Computed values

Formula, Space group, Case, Method, Remark, Result
Li8O8PbSn, "Amm2, orthorhombic", -, MACE-MPA-0 (machine-learned potential), -, bulk elastic modulus 73 GPa
Hf4Ru5Zn, "P4/mmm, tetragonal", at 5 GPa, r2SCAN meta-GGA, -, cell length a 3.191 Å; cell parameter along the c axis 15.50 Å; density ρ 13.51 g/cm³; average distance from each atom to its closest neighbor 2.712 Å; minimum first-shell distance around Zn 2.654 Å; longest Zn–neighbour distance in the first coordination sphere 3.191 Å
ordered Ta0.5Nb0.5Co2, "P-3m1, trigonal", "P-3m1 chemical order, 62% hetero-pairs", MACE-MPA-0 (machine-learned potential), -, Hill shear modulus 67.54 GPa; Hill Young's modulus E_H 183.5 GPa; highest Γ-point phonon frequency of the simulation cell 307.9 cm⁻¹; ΔE vs. P63mc order 2.014 meV/atom; ν (Hill average) 0.358; longitudinal acoustic velocity (polycrystalline average) 5.274 km s⁻¹
VCu, P4/mmm, -, LDA (VWN), -, density of states N(E) averaged over approximately E_F ± 0.2 eV 1.210 states/eV per atom; average electron speed at the Fermi level 3.776 10⁵ m/s
ordered Ba0.5Sr0.5PtGe3, "Amm2, orthorhombic", -, r2SCAN meta-GGA, doubtful, density of states N(E) averaged over approximately E_F ± 0.2 eV 0.315 states/eV per atom
In3AlP4, R-3m, +1.5% uniaxial strain along [0001], PET-OMat-S (machine-learned potential), -, average volume per atom 20.0 Å3/atom
Ca3Sb2P, P-62m, -, r2SCAN meta-GGA, -, density ρ 3.672 g/cm³; average distance from each atom to its closest neighbor 2.875 Å; cell length a 8.168 Å; cell parameter along the c axis 6.178 Å; mean bond length between the Ca site and its 6 nearest neighbours 3.144 Å
CSe2, "P42/mnm, tetragonal", at 2 GPa, r2SCAN+D3(BJ), without LO-TO splitting, highest-frequency Γ mode without LO–TO splitting 1302 cm⁻¹